DFT results

LaYO3 (lanthanum yttrium oxide) (Imma, #74), Ca_La, 1 in 6 / vdW-DF-cx / theoretical widest gap near the Fermi level 3.630 eV / theoretical gap between filled and empty levels 0.000 eV